1. NiMn4C2As (space group P-6m2, #187), +1.6% biaxial strain in the (11-20) plane: HSE06 theoretical bandgap energy 0.00 eV
2. Sc2Si4O11 (space group P-1, #2), at 6 GPa: GW (G₀W₀@HSE06) theoretical bandgap energy 7.44 eV
3. ordered Mg0.8Hg0.2S0.4Te0.6 (space group Cm, #8), on the lattice of Cd4HgS2Te3: SCAN0 theoretical bandgap energy 2.74 eV
4. Y2CI2 (space group P-3m1, #164): LDA theoretical bandgap energy 0.39 eV
5. Ta4HfCN4 (space group R3m, #160): SCAN+rVV10 theoretical bandgap energy 0.00 eV
6. PdSiS (space group Pca21, #29): HSE03 theoretical bandgap energy 0.72 eV
7. Pb2HfSrO6 (space group F-43m, #216): LDA (VWN) theoretical bandgap energy 2.63 eV
8. CaMg5As4 (space group P-3m1), +2% biaxial strain in the (0001) plane: HSEsol theoretical bandgap energy 1.39 eV